DFT results

## SiP (silicon monophosphide), ultrathin sheet, two layers, parallel, P over Si
DFT (LDA) results
EA: 4.82 eV

## NiO2 (nickel(IV) oxide), ultrathin sheet, two layers, turned 180°, O over Ni
HSE06+D3 results
EA: 6.79 eV

## Te2As2S, ultrathin sheet, two layers, parallel, Te over Te
DFT (LDA) results
EA: 4.33 eV

## Sb2SSe2, ultrathin sheet, two layers, parallel, Se over S
r²SCAN+D4 results
EA: 4.84 eV